Calculated properties

| Crystal | Functional | Remark | Valence band offset (film relative to the substrate) [eV] | Conduction band offset (film relative to the substrate) [eV] |
|---|---|---|---|---|
| I-42d CdSnP2(110) on I-42d ZnGeAs2(110) | HSE06 hybrid DFT | not checked against measurements | -0.39 | -0.23 |